Compound, Symmetry, Functional, Remark, Formation energy from the elements [eV per atom]
ZrSe2I2, No. 2, DFT-LDA, doubtful: it includes the strain energy of another functional's geometry, -1.12
ordered Pt4Zn0.5Cd2.5Al, No. 38, DFT (PBEsol), -, -0.50